DFT results

Ba2Y2S5 [P21/m] by DFT-r2SCAN → formation energy -2.45 eV/atom
Hf3TiN5 [Cmcm] by DFT-r2SCAN → formation energy -1.86 eV/atom
CsAgF3 [I4/mcm] by DFT-r2SCAN → formation energy -2.09 eV/atom
Ge2ReO6 [P-31m] by r2SCANh → formation energy -1.68 eV/atom
CuFeRu2O6 [R3] by r2SCAN+U → formation energy -1.17 eV/atom
BiCoGeO5 [P212121] by r2SCAN+U+rVV10 → formation energy -1.53 eV/atom
ordered K0.875Li0.125Si [Pa-3] by DFT-r2SCAN → formation energy -0.17 eV/atom
NiPdO3 [C2/m] by r2SCAN+U → formation energy -0.78 eV/atom
BaGdO [P21/m] by DFT-r2SCAN → formation energy -2.02 eV/atom
AcAgAlNbO6 [R3] by DFT-r2SCAN → formation energy -2.83 eV/atom
Li4Mn8Fe3AlO16 [Pmmm] by r2SCAN+U → formation energy -2.06 eV/atom
NiGeRuO5 [Cc] by r2SCAN+U → formation energy -1.43 eV/atom
Au2GeMoO6 [C2] by DFT-r2SCAN → formation energy -1.26 eV/atom
ZnZrTe3 [P63/mmc] by r2SCAN+rVV10 → formation energy -0.68 eV/atom
LaMg2AsS5 [P-1] by r2SCAN+rVV10 → formation energy -1.47 eV/atom
V4CrRh [P-3m1] by DFT-r2SCAN → formation energy -0.22 eV/atom
Rh2Pd2CdZn3 [P4/mmm] by DFT-r2SCAN → formation energy -0.49 eV/atom
Sb2Po2Te [P-3m1] by r2SCAN+rVV10 → formation energy -0.08 eV/atom
La2PNSe4 [P21] by r2SCAN+rVV10 → formation energy -1.52 eV/atom
Sr2Mg3S5 [Pmn21] by DFT-r2SCAN → formation energy -1.95 eV/atom
Sc(AsF6)F2 [P-1] by HSE06+D3 → formation energy -2.95 eV/atom
WAsO4 [P-1] by r2SCAN+rVV10 → formation energy -1.87 eV/atom
Mo2SiO6 [P21] by DFT-r2SCAN → formation energy -2.37 eV/atom
YPtGe [Pnma] by DFT-r2SCAN → formation energy -1.23 eV/atom